| Formula | Space group | System | Theory | Remark | Result | experiment |
|---|---|---|---|---|---|---|
| In$_{6}$Al$_{2}$P$_{7}$Sb | R3m | neutral point defect Sb$_\text{In}$ (site 4 of 6), 48-atom supercell, referenced to the pure elements | DFT-LDA | doubtful: it includes the strain energy of another functional's geometry | formation energy 1.23 eV | - |
| Sc5ZrAu4 | P4/mmm | Ag substituting for Au (site 2 of 2), 1 in 16 | rev-vdW-DF2 | - | density of states within about 0.4 eV of the Fermi level 0.962 states/eV per atom | - |
| YCo$_{2}$Ge$_{2}$(100) surface | P4/nmm | 8.0 Å thick | r2SCAN meta-GGA | - | density of states within about 0.2 eV of the Fermi level 0.642 states/eV per atom | - |
| CuCr$_{2}$O$_{4}$ | Fd$\bar{3}$m | neutral point defect O$_\text{i}$, 28-atom supercell | HSE06 hybrid DFT | doubtful | net spin moment of the cell 20 μB; largest spin moment on one atom 2.875 μB | - |
| CsBi$_{2}$F$_{7}$ | Cmmm | - | DFT (PBEsol) | - | lowest optical phonon at the zone centre (negative if imaginary) -31.25 cm⁻¹ | - |
| wurtz-stannite Cu$_{2}$CdSiS$_{4}$ | - | point defect Ge$_\text{S}$ (site 2 of 3), on 1 of 16 sublattice sites | HSE06 hybrid DFT | - | theoretical widest gap near the Fermi level 0.916 eV; theoretical gap between filled and empty levels 0.639 eV | undoped Cu2CdSiS4 (orthorhombic, Pmn21): band gap 2.45 eV |
| BaSi$_{2}$ | R$\bar{3}$m | point defect La$_\text{Ba}$, on 1 of 8 sublattice sites | DFT (PBEsol) | - | substitution energy -0.48 eV | - |
| Fe$_{3}$IrAl$_{4}$ | P4/mmm | - | DFT (PBEsol) | - | net magnetic moment 0.22 μB per atom | - |
| LaYAu2Ge2 | Imm2 | - | HSE12s | - | theoretical band gap 0.00 eV | - |
| MnAu$_{3}$Al$_{2}$ | C2/m | point defect Mo$_\text{Mn}$, on 1 of 6 sublattice sites | r2SCAN meta-GGA | not the ground state; doubtful | density of states within about 0.4 eV of the Fermi level 0.305 states/eV per atom; spin polarisation near the Fermi level -3.60 %; net spin moment of the cell 18.6 μB; largest spin moment on one atom 4.054 μB | - |
| AlB2-type YSi$_{2}$ | - | point defect In$_\text{Y}$, on 1 of 8 sublattice sites | rMS-RPBEl | - | density of states within about 0.4 eV of the Fermi level 0.508 states/eV per atom | - |
| NaLi$_{2}$LaBi$_{2}$ | C2/m | - | r2SCAN meta-GGA | - | lattice constant a 8.349 Å; lattice constant b 4.819 Å; lattice constant c 7.759 Å | - |
| PuTe | Fm-3m | (110) surface, 4.3 Å film | DFT (PBEsol) | - | work function 3.44 eV | - |
| Fe$_{2}$Pt$_{3}$Al(010) surface | Cmmm | 11.7 Å thick | DFT (PBEsol) | - | work function 4.94 eV | - |
| rocksalt InP | Fm$\bar{3}$m | point defect Hf$_\text{In}$, doped with 12.5% hafnium | r²SCAN-L | - | density of states within about 0.4 eV of the Fermi level 0.354 states/eV per atom | - |
| Mg$_{4}$LaCu | P$\bar{6}$2m | neutral point defect V$_\text{La}$, 54-atom supercell | r2SCAN meta-GGA | - | density of states within about 0.4 eV of the Fermi level 0.614 states/eV per atom | - |